Calculated properties

We ran r2SCAN meta-GGA on tetragonal ordered TaGe0.5Si1.5 [P4/nmm, tetragonal] and found that its mean density of states in a window of roughly ±0.4 eV centred on E_F is 0.264 states/eV per atom.
When cubic ZrNi4Sn [F-43m, cubic] is calculated with r2SCAN meta-GGA, the softest optical mode frequency at q = 0 (negative if unstable) is 58.46 cm^-1.
When orthorhombic Fe3NiCo2 [Cmmm, orthorhombic] is calculated with EAM (force field) (remark: doubtful: it relaxed to a cell whose proportions differ from the given one's by over 8%), the bulk modulus B is 167 GPa.
We ran r2SCAN meta-GGA on Ag2GeSeTe2 [Cmc21] and found that its average volume per atom is 29.4 Å³ per atom.